We ran r²SCAN on C5HfZr4 in I4/mmm and found that its theoretical band gap is 0.00 eV.